Computed values

* monoclinic HfVS₂Se₂ (space group Cm, #8), two-dimensional crystal, 2-layer-thick film: optPBE-vdW magnetic moment 0.18 μB/atom